Computed values

With r²SCAN+rVV10 shifted to the HSE06 gap, we obtain for Rb2Ag2ZrSeS3 (P1) a refractive index n (λ → ∞) of 2.22, an optical dielectric constant of 4.91, a refractive index at 589 nm of 2.34, a long-wavelength refractive-index anisotropy of 0.064, a Δn at 589 nm of 0.075 and a constringence of 13. With r²SCAN+rVV10 shifted to the HSE06 gap, we obtain for monoclinic Tl2HBr3 (#15) a refractive index n (λ → ∞) of 2.18, an optical dielectric constant of 4.74, a refractive index at 589 nm of 2.28, a long-wavelength refractive-index anisotropy of 0.194, a Δn at 589 nm of 0.219 and a constringence of 15. With r²SCAN shifted to the HSE06 gap, we obtain for trigonal PdAgIO6 (#163) a refractive index n (λ → ∞) of 2.73, an optical dielectric constant of 7.43, a refractive index at 589 nm of 4.04, a long-wavelength refractive-index anisotropy of 0.241, a Δn at 589 nm of 0.255 and a direct absorption edge (α = 1 μm⁻¹) of 2.12 eV. Calculations on Mn2Sb2O7 (Fd-3m) with r²SCAN+U shifted to the HSE06 gap yield a refractive index n (λ → ∞) of 1.95, an optical dielectric constant of 3.78, a refractive index at 589 nm of 2.00, a direct absorption edge (α = 1 μm⁻¹) of 3.00 eV, a calculated absorption threshold measured from the band-gap energy of 1.32 eV and a direct absorption edge (α = 10 μm⁻¹) of 5.29 eV. Calculations on monoclinic Ce2LaNa3S6 (#12) with r²SCAN+rVV10 shifted to the HSE06 gap yield a refractive index n (λ → ∞) of 2.08, an optical dielectric constant of 4.33, a refractive index at 589 nm of 2.15, a long-wavelength refractive-index anisotropy of 0.112, a Δn at 589 nm of 0.132 and a constringence of 20. Calculations on tetragonal GaCu2BiSe4 (#121) with r²SCAN shifted to the HSE06 gap + SOC yield a refractive index n (λ → ∞) of 3.29, an optical dielectric constant of 10.8, a refractive index at 589 nm of 3.13, a long-wavelength refractive-index anisotropy of 0.216, a Δn at 589 nm of 0.621 and a direct absorption edge (α = 1 μm⁻¹) of 1.29 eV. Calculations on monoclinic NpCaLi2F8 (#5) with r²SCAN shifted to the HSE06 gap yield a refractive index n (λ → ∞) of 1.51, an optical dielectric constant of 2.28, a refractive index at 589 nm of 1.52, a long-wavelength refractive-index anisotropy of 0.027, a Δn at 589 nm of 0.029 and a constringence of 77. With r²SCAN shifted to the HSE06 gap, we obtain for trigonal OsMnRbO6 (#149) a refractive index n (λ → ∞) of 2.32, an optical dielectric constant of 5.37, a refractive index at 589 nm of 2.53, a long-wavelength refractive-index anisotropy of 0.361, a Δn at 589 nm of 0.524 and a direct absorption edge (α = 1 μm⁻¹) of 1.81 eV.